Compound & Case & Theory & Forming Si–Br bond length [angstrom] & Mayer bond order between the bond-forming Si and Br atoms \\
\hline
BBr$_3$ + Si$_2$Cl$_6$ → BBr$_2$SiCl$_3$ + SiBrCl$_3$ silylation transition state in the gas phase & singlet PES & ωB97X-D3(BJ) & 2.76 & 0.30 \\